Simulation summary

With RPBE + harmonic transition-state theory on rescaled r²SCAN geometries and vibrations, we obtain for F hopping between interstitial positions in Nb (Im-3m, cubic) (remark: not checked against measurements) a log10 of the diffusivity in m²/s (100 °C) of -13.4, a log10 of the diffusivity in m²/s (400 °C) of -10.6, a log10 of the diffusivity in m²/s (800 °C) of -9.4, an activation energy of diffusion (Arrhenius slope at 400 °C) of 0.46 eV and a log10 of the diffusion prefactor D0 in m²/s (400 °C) of -7.2.
With RPBE + harmonic transition-state theory on rescaled r²SCAN geometries and vibrations, we obtain for O hopping between interstitial positions in Ti₂CN (I4₁/amd, tetragonal) (ground state O_N with the N atom pushed out, slow direction lying in (001)) (remark: not checked against measurements; the lowest interstitial has a host atom off its site, which may take a high barrier to reach; in the undisturbed crystal it would dissolve less, bind to vacancies much more strongly and perhaps move faster; most of the impurity would be trapped at vacancies, so a measured diffusivity would be lower; reaching this path from the most stable site may cost more) a log10 of the diffusivity in m²/s (100 °C) of -34.1, a log10 of the diffusivity in m²/s (400 °C) of -22.3, a log10 of the diffusivity in m²/s (800 °C) of -16.9, an activation energy of diffusion (Arrhenius slope at 400 °C) of 1.94 eV and a log10 of the diffusion prefactor D0 in m²/s (400 °C) of -7.8.